First-principles data

Formula & Symmetry & Case & Functional & Remark & Highest Γ-point phonon frequency [cm-1] \\
\hline
cadmium diarsenide & I4$_{1}$22, tetragonal & at 4.5 GPa & GGA-PBEsol & without LO-TO splitting & 267 \\
AgLaO2 & R-3m & - & WC & without LO-TO splitting & 575 \\
Sr$_{2}$Rh$_{3}$Al & R$\bar{3}$m, rhombohedral & - & GGA-PBEsol & without LO-TO splitting & 292 \\
In$_{4}$BiSb$_{3}$ & P$\bar{4}$3m, cubic & - & optB88-vdW & without LO-TO splitting & 158 \\
Ta4CuAg2 & Cmmm & - & GGA-PBEsol & without LO-TO splitting & 317 \\
beta-Cu2HgI4 & I-42m & -1.5% uniaxial strain along [001] & GGA-PBEsol & without LO-TO splitting & 148 \\
Ag$_{2}$ZnGeTe$_{4}$ & I$\bar{4}$, tetragonal & - & PET-OMAD-S (machine-learned potential) & without LO-TO splitting & 211 \\
Cd3ZnS3Te & P3m1 & +3% biaxial strain in the (0001) plane, other dimensions held & GGA-PBEsol & without LO-TO splitting & 299 \\
Cs2RuO2Cl4 & I4/mmm & - & MACE-MPA-0 (machine-learned potential) & without LO-TO splitting & 909 \\
half-Heusler TaIrGe & - & - & r²SCAN & without LO-TO splitting & 209 \\
chalcopyrite BeGeN$_{2}$ & - & - & PET-OMAD-S (machine-learned potential) & without LO-TO splitting & 760 \\
IrRu & Pm$\bar{3}$m, cubic & - & r²SCAN & without LO-TO splitting & 131 \\
MnPtO$_{3}$ & R$\bar{3}$, rhombohedral & - & MACE-MPA-0 (machine-learned potential) & without LO-TO splitting & 571 \\
Cs2K2ZnSb2 & R-3m & - & SOGGA & without LO-TO splitting & 280 \\
HgZn$_{2}$SeTe$_{2}$ & Imm2, orthorhombic & - & r²SCAN & without LO-TO splitting & 213 \\
HfTa$_{2}$TiN$_{2}$ & Pm, monoclinic & - & GGA-PBEsol & without LO-TO splitting & 616 \\